HSE06 hybrid DFT run on Cd2SrK2Te4 (C2/m, No. 12), -2.4% biaxial strain in the (010) plane finished: cell volume per atom = 35.7 Å³/atom
DFT (PBEsol) run on Mn4Ru3Al (Immm) finished: cell volume per atom = 12.5 Å³/atom
PET-OMAD-S (machine-learned potential) run on CuAg2SbSe4 (Fmm2, No. 42) finished: cell volume per atom = 25.0 Å³/atom
DFT (PBEsol) run on Fe2Sr3O5 (Cmmm, No. 65) finished: cell volume per atom = 13.5 Å³/atom